First-principles data

Calculations on CaMnF4 (space group I4/mcm) with DFT (r2SCAN) yield a largest local spin magnetic moment μ_spin of 4.640 Bohr magnetons. Calculations on B4 Fe7 Mn1 (space group Amm2) (at a pressure of 2.5 GPa) with DFT (PBE) yield a cell parameter a of 4.195 Å, a b of 7.138 Å, a cell length c of 7.105 Å, a mass per unit volume of 7.636 g/cm³, a ⟨dNN⟩ of 2.123 Å and an average Mn-site bond length (15 nearest neighbors) of 2.473 Å. Calculations on Al2 La1 O6 Y1 (space group I-42m) (biaxially strained by +1.6% in the (001) plane) with DFT (PBEsol) yield a strain energy per atom of 5.276 meV/atom and an average in-plane stress (σxx + σyy)/2 (tensile > 0) of 5.201 GPa. Calculations on W3Ti5Si6Ge2 (space group Pmm2) with DFT (PBEsol) yield an average DOS within approximately ±0.4 eV of the Fermi level of 0.495 states/eV per atom. Calculations on indium monoantimonide ([111] axis strained uniaxially by -1.2%) with DFT (PBE) yield a cell parameter a of 6.622 Å, a mass per unit volume of 5.413 g/cm³, a ⟨dNN⟩ of 2.858 Å, a shortest Sb nearest-neighbour distance of 2.858 Å, a maximum first-shell Sb–neighbour separation r_max of 2.871 Å and an average transverse strain of 0.278 %. Experimentally, unstrained InSb (cubic, F-43m) has a density of 5.775 g/cm³ (300 K). Experimentally, unstrained InSb (zincblende, F-43m) has a = 6.479 Å. Calculations on Al3 As2 P1 (space group Imm2) with GFN1-xTB (tight binding) (remark: without LO-TO splitting) yield an ω_max(Γ) of 403 cm-1. With HSE06@PBE, we obtain for BAlN2 (space group P-6m2) a calculated smallest direct gap of 3.679 eV. Calculations on Ge1 N8 Si4 Sn1 (space group P1) ([100] axis strained uniaxially by -1.2%) with GFN1-xTB (tight binding) yield a CBM effective mass of 0.78 mₑ. With DFT (PBEsol), we obtain for In2Ga3P2As3 (space group Cm) (+1.5% biaxial strain in the (010) plane) a cell parameter a of 13.64 Å, a b of 4.022 Å, a cell length c of 10.10 Å, a mass per unit volume of 4.990 g/cm³, a ⟨dNN⟩ of 2.454 Å and a shortest In nearest-neighbour distance of 2.545 Å. With TPSS, we obtain for t-zirconium(IV) oxide (remark: doubtful: it includes the strain energy of another functional's geometry) an energy difference ΔE with respect to the fluorite structure of -18.62 meV/atom. With r2SCAN+SOC, we obtain for I1 Mg1 N1 Zn1 (space group R3m) (at a pressure of 8 GPa) an average volume per atom of 15.6 A^3/atom. With hybrid DFT (HSE06), we obtain for Cd4 Se3 Te1 (space group P3m1) ([0001] axis strained uniaxially by +3%) a calculated energy band gap of 0.80 eV. With DFT (PBEsol), we obtain for C3 Si2 Ta1 (space group P3m1) (biaxially strained by +1% in the (0001) plane) a cell parameter a of 3.189 Å, a cell length c of 8.009 Å, a mass per unit volume of 6.432 g/cm³, a ⟨dNN⟩ of 1.940 Å, a shortest Ta nearest-neighbour distance of 2.044 Å and a maximum first-shell Ta–neighbour separation r_max of 2.149 Å. Calculations on Li2PbSb2O7 (space group I4/mmm) with DFT (PBE) yield an average volume per atom of 12.9 A^3/atom. With DFT (PBEsol), we obtain for TiMoAlC (space group P-3m1) (at 4 GPa) a calculated energy band gap of 0.00 eV. Calculations on Al10 Mo1 W1 (space group P312) with PET-OMAD-S (machine-learned potential) yield a ΔHf of -0.19 eV/atom.